Mo8TaTi3 in Immm by DFT (PBEsol) → average DOS within approximately ±0.4 eV of the Fermi level 0.754 states/eV per atom
Bi5Cu2O12 in C2/m by DFT (PBEsol) → average DOS within approximately ±0.4 eV of the Fermi level 0.540 states/eV per atom, near-EF spin polarization 3.13 %, highest spin moment of any atom 0.275 Bohr magnetons
Zn2Ag2Ca in I4/mmm, neutral silver monovacancy, 25-atom cell by DFT (r2SCAN) → average DOS within approximately ±0.4 eV of the Fermi level 0.430 states/eV per atom
Heusler SnRu2Zr by hybrid DFT (HSE06) → average DOS within approximately ±0.4 eV of the Fermi level 0.059 states/eV per atom
Mg15Sb in P-6m2, neutral Ar interstitial, 48-atom cell by DFT (PBEsol) → average DOS within approximately ±0.4 eV of the Fermi level 0.403 states/eV per atom
ordered Zr0.25Ti0.75Ge0.75Si1.25 in P2, gallium substituting for germanium (next to 2 Ge, 7 Si, 3 Ti and 2 Zr), 1 in 9 by hybrid DFT (HSE06) → average DOS within approximately ±0.4 eV of the Fermi level 0.306 states/eV per atom
Ti5Te in Cmmm, neutral titanium monovacancy (site 3 of 3), 36-atom cell by r2SCAN+rVV10 → average DOS within approximately ±0.4 eV of the Fermi level 1.172 states/eV per atom
Cu11NiLa in P-1, neutral nickel antisite on the copper site (next to 12 Cu, 1 La and 1 Ni), 26-atom cell by DFT (PBEsol) → average DOS within approximately ±0.4 eV of the Fermi level 0.416 states/eV per atom
Hf2Zr2NbS10 in P3m1, neutral Hf vacancy (site 1 of 2), 45-atom cell by OFR2 (remark: doubtful: the cells may differ in a second way, such as a distortion that only some of them made, so their differences needn't come from the stated change) → average DOS within approximately ±0.4 eV of the Fermi level 0.172 states/eV per atom
Ga4Zr8CN3 in P-3m1 by r2SCAN+SOC → average DOS within approximately ±0.4 eV of the Fermi level 0.332 states/eV per atom
GaV3C2 in P63/mmc, neutral vanadium monovacancy (6-fold site), 48-atom cell by optB86b-vdW → average DOS within approximately ±0.4 eV of the Fermi level 0.551 states/eV per atom
Ta4Ga2N in Pbam, neutral Ta vacancy (15-fold site), 28-atom cell by DFT (r2SCAN) → average DOS within approximately ±0.4 eV of the Fermi level 0.393 states/eV per atom
Ga2Zn4La in P2/m by hybrid DFT (HSE06) → average DOS within approximately ±0.4 eV of the Fermi level 0.268 states/eV per atom
In5RhSc in P4/mmm, neutral rhodium monovacancy, 28-atom cell by r2SCAN+D3(BJ) → average DOS within approximately ±0.4 eV of the Fermi level 0.362 states/eV per atom
Fe2CoNi4 in R3m by AM05 → average DOS within approximately ±0.4 eV of the Fermi level 1.274 states/eV per atom, near-EF spin polarization -45.62 %, highest spin moment of any atom 2.383 Bohr magnetons
La5Si3O in Fmmm by N12 → average DOS within approximately ±0.4 eV of the Fermi level 0.951 states/eV per atom
Pt2PTe3 in P-3m1 by DFT (PBEsol) → average DOS within approximately ±0.4 eV of the Fermi level 0.323 states/eV per atom
Nb10Si7 in P-31m, neutral interstitial niobium, 34-atom cell by DFT (PBEsol) (remark: doubtful: the average over energy may be far from the value at the Fermi level itself, and can even change the other way) → average DOS within approximately ±0.4 eV of the Fermi level 0.514 states/eV per atom
Al3MgBa2Ge4 in C222, lead substituting for aluminum (5-fold site), 1 in 9 by HISS → average DOS within approximately ±0.4 eV of the Fermi level 0.237 states/eV per atom
Cr2NiTe4 in I41/amd, neutral chromium antisite on the nickel site, 28-atom cell by DFT (PBEsol) → average DOS within approximately ±0.4 eV of the Fermi level 0.517 states/eV per atom, near-EF spin polarization 27.44 %, net magnetic moment of the simulation cell (spin only) 24.88 Bohr magnetons, highest spin moment of any atom 3.402 Bohr magnetons
Ir2Co5 in R-3m, Rh substituting for Co (site 2 of 3), 20% Rh by vdW-DF-cx → average DOS within approximately ±0.4 eV of the Fermi level 1.400 states/eV per atom, near-EF spin polarization -16.96 %, net magnetic moment of the simulation cell (spin only) 6.695 Bohr magnetons, highest spin moment of any atom 1.585 Bohr magnetons
AlNi4Sr2Ge3 in P-4m2, neutral germanium monovacancy (4-fold site), 30-atom cell by DFT-LDA → average DOS within approximately ±0.4 eV of the Fermi level 0.684 states/eV per atom
Pd3Au in I4/mmm by DFT (PBEsol) → average DOS within approximately ±0.4 eV of the Fermi level 1.460 states/eV per atom
Mo2MgSi2 in P4/mbm, tungsten substituting for molybdenum, 1 in 12 by HISS → average DOS within approximately ±0.4 eV of the Fermi level 0.062 states/eV per atom
AlW5N6 in P3m1 by hybrid DFT (HSE06) → average DOS within approximately ±0.4 eV of the Fermi level 0.454 states/eV per atom
Al4CuTi in I4/mmm by r2SCAN-L → average DOS within approximately ±0.4 eV of the Fermi level 0.772 states/eV per atom
Ti3WO8 in C2, nitrogen substituting for oxygen (site 3 of 3), 1 in 24 by HSE03 (remark: doubtful: the cells may be in different spin or electronic states, so their differences needn't come from the stated change) → average DOS within approximately ±0.4 eV of the Fermi level 0.150 states/eV per atom, near-EF spin polarization 39.06 %, net magnetic moment of the simulation cell (spin only) 3.777 Bohr magnetons, highest spin moment of any atom 0.663 Bohr magnetons
Cu4AuPd2 in Cmcm by MS-B86bl → average DOS within approximately ±0.4 eV of the Fermi level 0.346 states/eV per atom
SrRh2SiAs in I4mm, neutral H interstitial, 25-atom cell by HISS → average DOS within approximately ±0.4 eV of the Fermi level 0.317 states/eV per atom
Sc2AsS in R-3m, lanthanum substituting for scandium, 1 in 14 by DFT (r2SCAN) → average DOS within approximately ±0.4 eV of the Fermi level 0.393 states/eV per atom
Au2Nb in P6/mmm by optB88-vdW → average DOS within approximately ±0.4 eV of the Fermi level 0.379 states/eV per atom
Sn5Rh4 in Fmmm by hybrid DFT (HSE06) → average DOS within approximately ±0.4 eV of the Fermi level 0.286 states/eV per atom